Computed values

r2SCAN+rVV10 run on NEt3 adsorbed on bare Mo(110), non-dissociative adsorption, θ = 0.89 nm⁻² finished: minimum N-Mo distance between adsorbate N and surface Mo = 2.50 Å, largest change in C-N bond length on adsorption = 0.034 Å, largest change in C-H bond length on adsorption = 0.019 Å